DFT results

crystal, symmetry, system, experiment, functional, remark, electron effective mass m* [m_0]
MgAg2SnS4 (magnesium silver tin sulfide), "I-4, No. 82", -, -, PBE, -, 0.15
SiO2, "Ima2, No. 46", +0.75% biaxial strain in the (100) plane, "SiO2 (amorphous): electron mass 0.5 m_e (film, tunnelling effective mass, thermally grown thin oxide, Fowler-Nordheim tunnelling)", PBEsol, -, 0.61
Hf3ZrO8, Pmm2, -0.5% uniaxial strain along [001], -, LDA, -, 0.76
In2Ga2AlP5 (indium gallium aluminum phosphide), "R3m, No. 160", -2.4% biaxial strain in the (0001) plane, -, PBEsol, doubtful, 0.11
phenacite-type Ge3N4, -, +3.6% uniaxial strain along [1-100], -, PBEsol, -, 0.24
HgTe (mercury telluride), "P3221, No. 154", -, "HgTe (F-43m): electron mass 0.029 m_e (5.1e+17 carriers per cm³, 300 K, at Fermi level, degenerate n-type, transverse magnetic field thermopower)", AM05, -, 0.51
tetragonal PbTiO3, "P4mm, No. 99", -, -, PBEsol, doubtful, 0.77
Zn2SnSiO6, "R3, No. 146", -, -, r²SCAN, -, 0.28
Mo2S2SeTe, P3m1, -1.2% biaxial strain in the (0001) plane, -, PBE+D3(BJ), -, 0.64
Ba3HfTi2O9 (barium hafnium titanium oxide), "P4/mmm, No. 123", -, -, PBEsol, -, 0.62
CaZn2P2 (calcium zinc phosphide), "P-3m1, No. 164", -1% biaxial strain in the (0001) plane, -, PBEsol, -, 0.33
ZrSnO4 (zirconium tin oxide), "C2, No. 5", +1% biaxial strain in the (001) plane, -, r²SCAN, -, 0.73
LiInO2 (lithium indium oxide), "I41/amd, No. 141", "+3% biaxial strain in the (001) plane, other dimensions held", -, r2SCAN+rVV10, -, 0.30
ordered Ga0.5Al0.5Sb, "Cm, No. 8", +0.8% uniaxial strain along [001], -, LDA, doubtful: the gap is so narrow that the bands may be inverted, 0.07
In4Te2SeS, "P3m1, No. 156", +1.5% biaxial strain in the (0001) plane, -, r²SCAN, -, 0.08
In2GaP3 (indium gallium phosphide), "C2221, No. 20", -, -, PBE, -, 0.06